With PBEsol + non-self-consistent spin-orbit coupling on rescaled r2SCAN geometries, we obtain for an unsupported 0.67-nm-thick nanosheet with (111) faces, made of Nb (columbium) [No. 229] (7 atomic layers, 300 K, current along [10-1]) (remark: not checked against measurements; functionals differ widely on its moments) a Sharvin conductance per unit width with E_F shifted by -0.2 eV of 7.18 G₀/nm, a Sharvin conductance per unit width with E_F shifted by -0.1 eV of 5.53 G₀/nm, a Sharvin conductance per unit width with E_F shifted by +0.1 eV of 6.21 G₀/nm and a Sharvin conductance per unit width with E_F shifted by +0.2 eV of 6.34 G₀/nm.

Calculations on an unsupported 0.55-nm-thick nanosheet with (100) faces, made of IrSi (iridium monosilicide) [No. 62] (6 atomic layers, both faces Si-terminated and cut 1.00 Å above the next Ir layer, 300 K, current along [001]) with RPBE on rescaled r2SCAN geometries (remark: not checked against measurements) yield a ballistic conductance per unit width of 3.06 G₀/nm, a specific ballistic conductance G_b/A of 0.424 ×10¹⁵ S/m², a ballistic conductance per unit area normalised by its bulk value of 1.31 and a fraction of bulk conductivity at the same constant scattering time of 1.54.

With RPBE on rescaled r2SCAN geometries, we obtain for an unsupported 3.13-nm-thick nanosheet with (100) faces, made of RuAl (ruthenium monoaluminide) [No. 221] (21 atomic layers, both faces Al-terminated, 300 K, current along [011]) (remark: not checked against measurements) a ballistic conductance per unit width of 45.3 G₀/nm, a specific ballistic conductance G_b/A of 1.11 ×10¹⁵ S/m², a ballistic conductance per unit area normalised by its bulk value of 0.833 and a fraction of bulk conductivity at the same constant scattering time of 0.833.

Calculations on an unsupported 1.24-nm-thick nanosheet with (100) faces, made of Au (gold) [No. 225] (6 atomic layers, 300 K, current along [001]) with RPBE on rescaled r2SCAN geometries (remark: not checked against measurements) yield a ballistic conductance per unit width of 12.8 G₀/nm, a specific ballistic conductance G_b/A of 0.786 ×10¹⁵ S/m², a ballistic conductance per unit area normalised by its bulk value of 0.937 and a fraction of bulk conductivity at the same constant scattering time of 0.899.

Calculations on a free-standing 0.39 nm thick (001) film of MoSi2 [I4/mmm] (3 atomic layers, both faces Si-terminated and cut 1.29 Å above the next Mo layer, 300 K, current along [010]) with PBEsol + non-self-consistent spin-orbit coupling on rescaled r2SCAN geometries (remark: not checked against measurements; the relaxation wasn't fully converged; functionals differ widely on its moments; run without spin, though it may be magnetic) yield a Sharvin conductance per unit width with E_F shifted by -0.2 eV of 7.07 G₀/nm, a Sharvin conductance per unit width with E_F shifted by -0.1 eV of 7.03 G₀/nm, a Sharvin conductance per unit width with E_F shifted by +0.1 eV of 7.62 G₀/nm and a Sharvin conductance per unit width with E_F shifted by +0.2 eV of 6.16 G₀/nm.

Calculations on a free-standing 2.99 nm thick (100) film of Al [Fm-3m] (15 atomic layers, 300 K, current along [011]) with PBEsol on rescaled r2SCAN geometries (remark: not checked against measurements) yield a Sharvin conductance per unit width with E_F shifted by -0.2 eV of 51.4 G₀/nm, a Sharvin conductance per unit width with E_F shifted by -0.1 eV of 51.8 G₀/nm, a Sharvin conductance per unit width with E_F shifted by +0.1 eV of 53.1 G₀/nm and a Sharvin conductance per unit width with E_F shifted by +0.2 eV of 54.2 G₀/nm.

Calculations on an unsupported 0.75-nm-thick nanosheet with (101) faces, made of Mo2N (dimolybdenum nitride) [No. 141] (12 atomic layers, both faces Mo-terminated and cut 0.94 Å above the next Mo/N layer, 300 K, current along [010]) with r2SCAN meta-GGA (remark: not checked against measurements) yield a ballistic conductance per unit width of 5.24 G₀/nm, a specific ballistic conductance G_b/A of 0.541 ×10¹⁵ S/m², a ballistic conductance per unit area normalised by its bulk value of 0.587 and a fraction of bulk conductivity at the same constant scattering time of 0.408.

Calculations on an unsupported 0.45-nm-thick nanosheet with (110) faces, made of WSi2 (tungsten silicide) [No. 139] (2 atomic layers, 300 K, current along [1-1-1]) with PBEsol + non-self-consistent spin-orbit coupling on rescaled r2SCAN geometries (remark: not checked against measurements) yield a Sharvin conductance per unit width with E_F shifted by -0.2 eV of 4.22 G₀/nm, a Sharvin conductance per unit width with E_F shifted by -0.1 eV of 4.35 G₀/nm, a Sharvin conductance per unit width with E_F shifted by +0.1 eV of 4.88 G₀/nm and a Sharvin conductance per unit width with E_F shifted by +0.2 eV of 4.85 G₀/nm.

With RPBE on rescaled r2SCAN geometries, we obtain for a free-standing 0.71 nm thick (100) film of CoSi2 [Fm-3m] (5 atomic layers, both faces Si-terminated, with 7.1 N atoms/nm² adsorbed in an ordered layer on the top face, 300 K, current along [011]) (remark: not checked against measurements) a ballistic conductance per unit width of 5.23 G₀/nm, a specific ballistic conductance G_b/A of 0.565 ×10¹⁵ S/m², a ballistic conductance per unit area normalised by its bulk value of 0.721, a fraction of bulk conductivity at the same constant scattering time of 0.533 and a ballistic conductance normalised by that of the bare film for the same transport direction of 0.847.

Calculations on an unsupported 0.67-nm-thick nanosheet with (111) faces, made of Ir (iridium) [No. 225] (3 atomic layers, with 7.8 O atoms/nm² adsorbed in an ordered layer on the top face, 300 K, current along [10-1]) with RPBE on rescaled r2SCAN geometries (remark: not checked against measurements; functionals differ widely on its moments) yield a ballistic conductance per unit width of 13.5 G₀/nm, a specific ballistic conductance G_b/A of 1.55 ×10¹⁵ S/m², a ballistic conductance per unit area normalised by its bulk value of 0.780, a fraction of bulk conductivity at the same constant scattering time of 0.467 and a ballistic conductance normalised by that of the bare film for the same transport direction of 0.749.

Calculations on an unsupported 1.48-nm-thick nanosheet with (110) faces, made of IrAl [No. 221] (7 atomic layers, 300 K, current along [001]) with RPBE on rescaled r2SCAN geometries (remark: not checked against measurements) yield a Sharvin conductance per unit width with E_F shifted by -0.2 eV of 12.4 G₀/nm, a Sharvin conductance per unit width with E_F shifted by -0.1 eV of 11.8 G₀/nm, a Sharvin conductance per unit width with E_F shifted by +0.1 eV of 10.3 G₀/nm and a Sharvin conductance per unit width with E_F shifted by +0.2 eV of 9.22 G₀/nm.

Calculations on an unsupported 1.07-nm-thick nanosheet with (0001) faces, made of Ru (elemental ruthenium) [No. 194] (5 atomic layers, with 7.9 O atoms/nm² adsorbed in an ordered layer on the top face, 300 K, current along [11-20]) with PBEsol on rescaled r2SCAN geometries (remark: not checked against measurements) yield a ballistic conductance per unit width of 17.2 G₀/nm, a specific ballistic conductance G_b/A of 1.26 ×10¹⁵ S/m², a ballistic conductance per unit area normalised by its bulk value of 0.854, a fraction of bulk conductivity at the same constant scattering time of 0.585 and a ballistic conductance normalised by that of the bare film for the same transport direction of 0.695.

Calculations on an unsupported 1.84-nm-thick nanosheet with (010) faces, made of NiSi (nickel monosilicide) [No. 62] (11 atomic layers, with 3.5 H atoms/nm² adsorbed in an ordered layer on the top face, 300 K, current along [001]) with RPBE on rescaled r2SCAN geometries (remark: not checked against measurements) yield a Sharvin conductance per unit width with E_F shifted by -0.2 eV of 8.16 G₀/nm, a Sharvin conductance per unit width with E_F shifted by -0.1 eV of 8.24 G₀/nm, a Sharvin conductance per unit width with E_F shifted by +0.1 eV of 7.67 G₀/nm and a Sharvin conductance per unit width with E_F shifted by +0.2 eV of 7.45 G₀/nm.

Calculations on an unsupported 1.08-nm-thick nanosheet with (111) faces, made of RhSi (rhodium monosilicide) [No. 198] (16 atomic layers, unlike faces with the top one Rh-terminated and cut 0.81 Å above the next Si layer, 300 K, current along [1-21]) with PBEsol + non-self-consistent spin-orbit coupling on rescaled r2SCAN geometries (remark: not checked against measurements) yield a Sharvin conductance per unit width with E_F shifted by -0.2 eV of 2.75 G₀/nm, a Sharvin conductance per unit width with E_F shifted by -0.1 eV of 3.24 G₀/nm, a Sharvin conductance per unit width with E_F shifted by +0.1 eV of 1.82 G₀/nm and a Sharvin conductance per unit width with E_F shifted by +0.2 eV of 1.25 G₀/nm.

With RPBE on rescaled r2SCAN geometries, we obtain for an unsupported 1.77-nm-thick nanosheet with (001) faces, made of NbAs (niobium monoarsenide) [No. 109] (12 atomic layers, unlike faces with the top one Nb-terminated, with 8.3 H atoms/nm² adsorbed in an ordered layer on the top face, 300 K, current along the more conductive in-plane <100> axis) (remark: not checked against measurements; functionals differ widely on its moments) a ballistic conductance per unit width of 7.78 G₀/nm, a specific ballistic conductance G_b/A of 0.339 ×10¹⁵ S/m², a ballistic conductance per unit area normalised by its bulk value of 6.33, a fraction of bulk conductivity at the same constant scattering time of 4.76 and a ballistic conductance normalised by that of the bare film for the same transport direction of 1.31.

With r2SCAN meta-GGA, we obtain for an unsupported 0.62-nm-thick nanosheet with (111) faces, made of NiSi2 (nickel disilicide) [No. 225] (6 atomic layers, both faces Si-terminated and cut 0.78 Å above the next Ni layer, with 8 O atoms/nm² adsorbed in an ordered layer on the top face, 300 K, current along [1-21]) (remark: not checked against measurements) a ballistic conductance per unit width of 3.08 G₀/nm, a specific ballistic conductance G_b/A of 0.383 ×10¹⁵ S/m², a ballistic conductance per unit area normalised by its bulk value of 0.671 and a fraction of bulk conductivity at the same constant scattering time of 0.516.

With RPBE on rescaled r2SCAN geometries, we obtain for an unsupported 1.14-nm-thick nanosheet with (100) faces, made of Rh (elemental rhodium) [No. 225] (6 atomic layers, with 6.9 N atoms/nm² adsorbed in an ordered layer on the top face, 300 K, current along [001]) (remark: not checked against measurements) a Sharvin conductance per unit width with E_F shifted by -0.2 eV of 20.1 G₀/nm, a Sharvin conductance per unit width with E_F shifted by -0.1 eV of 20.5 G₀/nm, a Sharvin conductance per unit width with E_F shifted by +0.1 eV of 21.6 G₀/nm and a Sharvin conductance per unit width with E_F shifted by +0.2 eV of 20.5 G₀/nm.

With PBEsol on rescaled r2SCAN geometries, we obtain for a free-standing 0.62 nm thick (110) film of CoSi [P213] (12 atomic layers, both faces Si-terminated and cut 0.58 Å above the next Co/Si layer, 300 K, current along [1-10]) (remark: not checked against measurements; functionals differ widely on its moments) a ballistic conductance per unit width of 3.15 G₀/nm, a specific ballistic conductance G_b/A of 0.394 ×10¹⁵ S/m², a ballistic conductance per unit area normalised by its bulk value of 5.18, a fraction of bulk conductivity at the same constant scattering time of 5.51 and a ratio of majority-spin to total ballistic conductance of 71 %.

Calculations on a free-standing 1.43 nm thick (100) film of Cu [Fm-3m] (8 atomic layers, 300 K, current along [001]) with r2SCAN meta-GGA (remark: not checked against measurements) yield a ballistic conductance per unit width of 19.1 G₀/nm, a specific ballistic conductance G_b/A of 1.04 ×10¹⁵ S/m², a ballistic conductance per unit area normalised by its bulk value of 0.937 and a fraction of bulk conductivity at the same constant scattering time of 0.892.

Calculations on an unsupported 0.54-nm-thick nanosheet with (010) faces, made of TiSi (titanium monosilicide) [No. 62] (3 atomic layers, 300 K, current along [001]) with PBEsol on rescaled r2SCAN geometries (remark: not checked against measurements) yield a Sharvin conductance per unit width with E_F shifted by -0.2 eV of 3.22 G₀/nm, a Sharvin conductance per unit width with E_F shifted by -0.1 eV of 2.60 G₀/nm, a Sharvin conductance per unit width with E_F shifted by +0.1 eV of 2.77 G₀/nm and a Sharvin conductance per unit width with E_F shifted by +0.2 eV of 1.69 G₀/nm.

Calculations on an unsupported 1.02-nm-thick nanosheet with (100) faces, made of Al3Sc (scandium trialuminide) [No. 221] (5 atomic layers, both faces Al-terminated, with 6 N atoms/nm² adsorbed in an ordered layer on the top face, 300 K, current along [011]) with RPBE on rescaled r2SCAN geometries (remark: not checked against measurements) yield a ballistic conductance per unit width of 5.40 G₀/nm, a specific ballistic conductance G_b/A of 0.405 ×10¹⁵ S/m², a ballistic conductance per unit area normalised by its bulk value of 0.721, a fraction of bulk conductivity at the same constant scattering time of 0.532 and a ballistic conductance normalised by that of the bare film for the same transport direction of 0.750.

Calculations on an unsupported 0.5-nm-thick nanosheet with (111) faces, made of TiSi2 (titanium disilicide) [No. 70] (with a the shortest axis and c the longest, 8 atomic layers, both faces Si-terminated and cut 0.28 Å above the next Si layer, 300 K, current along [10-1]) with RPBE on rescaled r2SCAN geometries (remark: not checked against measurements; partly reconstructed from the ideal cut) yield a ballistic conductance per unit width of 3.26 G₀/nm, a specific ballistic conductance G_b/A of 0.505 ×10¹⁵ S/m², a ballistic conductance per unit area normalised by its bulk value of 0.877 and a fraction of bulk conductivity at the same constant scattering time of 0.558.

With r2SCAN meta-GGA, we obtain for an unsupported 3.04-nm-thick nanosheet with (110) faces, made of NiAl (nickel monoaluminide) [No. 221] (15 atomic layers, with 8.6 H atoms/nm² adsorbed in an ordered layer on the top face, 300 K, current along [1-10]) (remark: not checked against measurements) a ballistic conductance per unit width of 27.5 G₀/nm, a specific ballistic conductance G_b/A of 0.703 ×10¹⁵ S/m², a ballistic conductance per unit area normalised by its bulk value of 0.684, a fraction of bulk conductivity at the same constant scattering time of 0.546 and a ballistic conductance normalised by that of the bare film for the same transport direction of 0.786.

With PBEsol on rescaled r2SCAN geometries, we obtain for an unsupported 0.66-nm-thick nanosheet with (112) faces, made of NbP (niobium monophosphide) [No. 109] (6 atomic layers, unlike faces with the top one Nb-terminated, 300 K, current along [1-10]) (remark: not checked against measurements; functionals differ widely on its moments) a Sharvin conductance per unit width with E_F shifted by -0.2 eV of 3.38 G₀/nm, a Sharvin conductance per unit width with E_F shifted by -0.1 eV of 3.48 G₀/nm, a Sharvin conductance per unit width with E_F shifted by +0.1 eV of 4.13 G₀/nm and a Sharvin conductance per unit width with E_F shifted by +0.2 eV of 4.36 G₀/nm.

Calculations on an unsupported 1.19-nm-thick nanosheet with (111) faces, made of W (wolfram) [No. 229] (13 atomic layers, 300 K, current along [10-1]) with PBEsol on rescaled r2SCAN geometries (remark: not checked against measurements) yield a Sharvin conductance per unit width with E_F shifted by -0.2 eV of 8.94 G₀/nm, a Sharvin conductance per unit width with E_F shifted by -0.1 eV of 7.34 G₀/nm, a Sharvin conductance per unit width with E_F shifted by +0.1 eV of 7.20 G₀/nm and a Sharvin conductance per unit width with E_F shifted by +0.2 eV of 6.08 G₀/nm.

Calculations on a free-standing 1.42 nm thick (111) film of Ag [Fm-3m] (6 atomic layers, 300 K, current along [1-21]) with r2SCAN meta-GGA (remark: not checked against measurements) yield a Sharvin conductance per unit width with E_F shifted by -0.2 eV of 15.6 G₀/nm, a Sharvin conductance per unit width with E_F shifted by -0.1 eV of 15.7 G₀/nm, a Sharvin conductance per unit width with E_F shifted by +0.1 eV of 15.8 G₀/nm and a Sharvin conductance per unit width with E_F shifted by +0.2 eV of 16.0 G₀/nm.

Calculations on a free-standing 0.85 nm thick (100) film of TiN [Fm-3m] (4 atomic layers, 300 K, current along [011]) with RPBE on rescaled r2SCAN geometries (remark: not checked against measurements) yield a Sharvin conductance per unit width with E_F shifted by -0.2 eV of 11.4 G₀/nm, a Sharvin conductance per unit width with E_F shifted by -0.1 eV of 12.0 G₀/nm, a Sharvin conductance per unit width with E_F shifted by +0.1 eV of 15.1 G₀/nm and a Sharvin conductance per unit width with E_F shifted by +0.2 eV of 16.0 G₀/nm.

With PBEsol on rescaled r2SCAN geometries, we obtain for an unsupported 0.43-nm-thick nanosheet with (110) faces, made of Mo3Si (trimolybdenum silicide) [No. 223] (5 atomic layers, both faces Si-terminated, 300 K, current along [1-10]) (remark: not checked against measurements) a ballistic conductance per unit width of 4.33 G₀/nm, a specific ballistic conductance G_b/A of 0.780 ×10¹⁵ S/m², a ballistic conductance per unit area normalised by its bulk value of 1.01 and a fraction of bulk conductivity at the same constant scattering time of 0.761.

With r2SCAN meta-GGA, we obtain for an unsupported 0.21-nm-thick nanosheet with (110) faces, made of RuSi (ruthenium monosilicide) [No. 221] (1 atomic layer, 300 K, current along [1-10]) (remark: not checked against measurements; magnetic here, unlike the bulk, perhaps spuriously) a Sharvin conductance per unit width with E_F shifted by -0.2 eV of 4.36 G₀/nm, a Sharvin conductance per unit width with E_F shifted by -0.1 eV of 4.30 G₀/nm, a Sharvin conductance per unit width with E_F shifted by +0.1 eV of 4.13 G₀/nm and a Sharvin conductance per unit width with E_F shifted by +0.2 eV of 4.02 G₀/nm.

Calculations on an unsupported 1.17-nm-thick nanosheet with (110) faces, made of Ta (elemental tantalum) [No. 229] (5 atomic layers, with 6.5 O atoms/nm² adsorbed in an ordered layer on the top face, 300 K, current along [001]) with RPBE on rescaled r2SCAN geometries (remark: not checked against measurements) yield a ballistic conductance per unit width of 20.4 G₀/nm, a specific ballistic conductance G_b/A of 1.34 ×10¹⁵ S/m², a ballistic conductance per unit area normalised by its bulk value of 0.767, a fraction of bulk conductivity at the same constant scattering time of 0.582 and a ballistic conductance normalised by that of the bare film for the same transport direction of 0.875.

Calculations on a free-standing 0.56 nm thick (111) film of PtAl [P213] (8 atomic layers, unlike faces with the top one Pt-terminated and cut 0.87 Å above the next Al layer, 300 K, current along [1-21]) with PBEsol + non-self-consistent spin-orbit coupling on rescaled r2SCAN geometries (remark: not checked against measurements) yield a Sharvin conductance per unit width with E_F shifted by -0.2 eV of 2.91 G₀/nm, a Sharvin conductance per unit width with E_F shifted by -0.1 eV of 3.13 G₀/nm, a Sharvin conductance per unit width with E_F shifted by +0.1 eV of 2.20 G₀/nm and a Sharvin conductance per unit width with E_F shifted by +0.2 eV of 2.45 G₀/nm.

With RPBE on rescaled r2SCAN geometries, we obtain for an unsupported 1.75-nm-thick nanosheet with (0001) faces, made of MoP (molybdenum monophosphide) [No. 187] (11 atomic layers, both faces Mo-terminated, 300 K, current along [11-20]) (remark: not checked against measurements) a Sharvin conductance per unit width with E_F shifted by -0.2 eV of 15.0 G₀/nm, a Sharvin conductance per unit width with E_F shifted by -0.1 eV of 13.8 G₀/nm, a Sharvin conductance per unit width with E_F shifted by +0.1 eV of 12.3 G₀/nm and a Sharvin conductance per unit width with E_F shifted by +0.2 eV of 12.9 G₀/nm.